bare amorphous InGaZnO4, surface O atom (bonded to In, and to C and Al of the adsorbate; 0.7 Å above the adsorbate-free surface's top heavy atom) beside reacted AlMe2Cl (split into CH3AlCl (on O) and CH3 (on O)), coverage 0.86 per nm² by r2SCAN ΔSCF on r2SCAN+rVV10 geometries (remark: its lab check passed, but had no case like this; one small patch, and a learned potential made the glass; other products may be lower) => O 1s core-level binding energy (CLBE, from the surface's pre-adsorption vacuum level, aligned to one measured peak) 538.15 eV, O 1s binding energy shift relative to the substrate peak 2.11 eV, initial-state contribution to the O 1s core-level shift relative to the substrate peak 1.03 eV, relaxation contribution to the O 1s chemical shift with respect to the substrate peak 1.08 eV
am-SiO2 with a surface OH concentration of 4.1 per nm², surface O atom (bonded to H and Si, and to Hf of the adsorbate; 0.4 Å below the adsorbate-free surface's top heavy atom) beside intact adsorbed HfF4, surface coverage 0.69 nm⁻² by HSE06 ΔSCF on r2SCAN+rVV10 geometries (remark: its lab check passed, but had no case like this; one small patch, and a learned potential made the glass; the surface is metastable, as it has a lower form) => O 1s core-level binding energy (CLBE, from the surface's pre-adsorption vacuum level, aligned to one measured peak) 539.74 eV, O 1s binding energy shift relative to the substrate peak 1.57 eV